| Crystal | Space group | Theory | Small-sphere absorption in water over the 400–700 nm range [μm²/μm³] | Small-sphere absorption in water over the 700–1350 nm range [μm²/μm³] |
|---|---|---|---|---|
| Au3Sn2Ge | Cmc21 | r²SCAN | 12 | 3.6 |
| Sr2Rh2Sn3 | C2/m | r²SCAN | 18 | 8.2 |
| Ba3Zn10In | Immm | r²SCAN | 16 | 4.0 |
| orthorhombic strontium palladium arsenide Sr2PdAs3 | Fmmm | r2SCAN+rVV10 | 12 | 6.2 |